PET-OMat-S (machine-learned potential) predicts that Pt3NiAs8 (space group R-3, rhombohedral) has a shear sound speed (polycrystalline) of 2.694 km s⁻¹ and a θD from elastic constants of 340.8 K.
SevenNet-l3i5 (machine-learned potential) predicts that Nb2YLaO8 (space group C2, monoclinic) has a bulk modulus B0 of 111 GPa.
optB88-vdW predicts that Mo3Nb2HfN6 (space group P-62m, hexagonal) has a DOS within ~0.4 eV of EF of 0.355 states/eV per atom.
DFT (LDA) predicts that In2GaB3N6 (space group P-6) has a CBM effective mass of 0.70 m_0.